DFT results

crystal & symmetry & system & theory & remark & log10 of the vacancies per host atom needed to trap half of the O (100 °C) & log10 of the vacancies per host atom needed to trap half of the O (400 °C) & log10 of the vacancies per host atom needed to trap half of the O (800 °C) \\
\hline
Ta$_{4}$N$_{5}$ & I4/m & O bound to the N vacancy, lowest-energy N site & r²SCAN+rVV10 on rescaled r²SCAN geometries & not checked against measurements & -66.2 & -36.8 & -23.2 \\